With r2SCAN on HSE06 geometries, we obtain for a defect pair of an oxygen monovacancy and a calcium atom occupying a hafnium lattice site in monoclinic HfO$_{2}$ (charge +1, spin 1/2, on the O site with 3 Hf at a mean 2.08 Å, about C1 symmetry, nucleus: O with 2 Hf at 1.98 to 2.06 Å and 1 Ca at 2.25 Å, 2.81 Å from the atom with the most spin) (remark: this charge is never the stable one; in a test radical the isotropic part was over 25% off the all-electron value) an isotropic ¹⁷O hyperfine coupling a of -9.97 MHz and an axial ¹⁷O hyperfine coupling b (A∥ = a + 2b) of -9.34 MHz. Calculations on a defect pair of a titanium atom occupying a hafnium lattice site and a silicon-on-hafnium antisite defect in tetragonal HfSiO$_{4}$ [#141] (charge -1, spin 1/2, about Cs symmetry, nucleus: O with 2 Si at 1.64 to 1.69 Å, 2.84 Å from the atom with the most spin) with DD-PBE0 on HSE06 geometries yield an isotropic ¹⁷O hyperfine coupling a of -9.01 MHz, an axial ¹⁷O hyperfine coupling b (A∥ = a + 2b) of -2.63 MHz, a quadrupole coupling eQVzz/h of ¹⁷O of -7.54 MHz and a net spin on the atom (in its Voronoi cell) of 0.020 electrons. Calculations on N on O's site next to Si on Al's site in α-Al2O3 [R-3c] (charge +1, spin 1/2, about C1 symmetry, nucleus: O with 1 Si at 1.86 Å and 3 Al at 1.89 to 2.01 Å, 2.56 Å from the atom with the most spin) with HSE06 yield an isotropic ¹⁷O hyperfine coupling a of -8.01 MHz, an axial ¹⁷O hyperfine coupling b (A∥ = a + 2b) of -5.80 MHz, a quadrupole coupling eQVzz/h of ¹⁷O of 2.77 MHz, a field-gradient asymmetry η of 0.82, a net spin on the atom (in its Voronoi cell) of 0.031 electrons and a net s spin on the atom (in its PAW sphere) of 0.001 electrons. With HSE06, we obtain for Nb on Zr's site next to a vacancy of O in monoclinic ZrO2 [P21/c] (charge -2, spin 1/2, on the O site with 4 Zr at a mean 2.21 Å, about C1 symmetry, nucleus: O with 2 Zr at 2.02 to 2.04 Å and 1 Nb at 2.07 Å, 2.07 Å from the atom with the most spin) an isotropic ¹⁷O hyperfine coupling a of -1.78 MHz, an axial ¹⁷O hyperfine coupling b (A∥ = a + 2b) of -5.11 MHz, a net spin on the atom (in its Voronoi cell) of 0.042 electrons and a net p spin on the atom (in its PAW sphere) of 0.012 electrons.